| Formula | Space group | Case | Theory | Remark | Result |
|---|---|---|---|---|---|
| zinc indium gallium oxide (ZnInGaO4) | R3m, #160 | Ti_{In} defect, ordered model, charge +1, no free-carrier scattering, 1e20 defects/cm³ | PBEsol (partly with r2SCAN force constants) + T-matrix and Boltzmann transport | the same calculation in r2SCAN missed its lab check on dopants that give free carriers; the defect's scattering is probably a little low; the change in the bonds probably reaches beyond the atoms calculated; the real, disordered material conducts heat much less well | mean phonon-defect scattering rate from the force-constant change alone (0.5 THz) 0.0071 ns⁻¹; mean phonon-defect scattering rate from the force-constant change alone (1 THz) 0.10 ns⁻¹; mean phonon-defect scattering rate from the force-constant change alone (1.5 THz) 0.71 ns⁻¹; mean phonon-defect scattering rate from the force-constant change alone (2 THz) 7.5 ns⁻¹; mean phonon-defect scattering rate from the force-constant change alone (3 THz) 45 ns⁻¹; mean phonon-defect scattering rate from the force-constant change alone (4 THz) 48 ns⁻¹ |
| freestanding (001)-oriented monoclinic Hf0.5Zr0.5O2 (P21/c) thin film with a thickness of 6 cation layers | - | Hf and Zr in alternate planes, with 1 × (O replaced by NH) on each face per 27 Å² cell | one-shot HSE06 on r2SCAN+rVV10 orbitals and geometries | this method missed its lab check; sensitive to the arrangement of H; the k-mesh can miss a band edge | ionisation energy (from the bulk band edge, face with the higher vacuum level) 7.48 eV; ionisation energy (from the bulk band edge, face with the lower vacuum level) 7.35 eV |